{"formula": "atomic silicon adsorbed on molybdenum (110) with fluorine preadsorbed at 10.7 atoms/nm²", "case": "A = 1.12 nm²", "xc": "RPBE//rev-vdW-DF2", "remark": "the same calculation in rev-vdW-DF2 missed its lab check on clean surfaces; the layer rearranges into a higher form than its reference, and a lower one may exist; the layer has a lower arrangement that the search missed", "energy of formation from SiH4(g) and H2(g) [eV]": -0.46, "ΔE_ads relative to the clean surface (positive = weaker adsorption) [eV]": 0.42}